compound, space group, method, result
Mg4InGaSb2N8, Pm, DFT (PBEsol), hole effective mass (harmonic mean over directions) 0.474 mₑ; modulus of rigidity (Hill average) 63.02 GPa; VRH-averaged elastic modulus E 162.9 GPa; maximum zone-centre phonon frequency ω_max of the modelled cell 704.3 1/cm; alloy formation enthalpy from the Pmn21 parent compounds Mg2InSbN4 and Mg2GaSbN4 7.588 meV/atom; VRH Poisson's ratio 0.293
Cd3Sn3S4Se2, #156, PET-OMat-S (machine-learned potential), modulus of rigidity (Hill average) 20.24 GPa; VRH-averaged elastic modulus E 54.23 GPa; elastic constant C11 82.23 GPa; elastic constant C12 41.99 GPa; elastic constant C13 43.85 GPa; elastic constant C33 83.74 GPa
Tl2Ga3P3S3, #6, DFT (PBEsol), bulk elastic modulus 44 GPa
ordered CaSe0.25Te0.75, #65, rev-vdW-DF2, calculated minimum direct band gap 1.504 eV